We ran PBE+rVV10L on O8 Si1 Zr3 (P4/mmm, no. 123) (at 4.5 GPa) and found that its computed minimum direct band gap is 0.963 eV.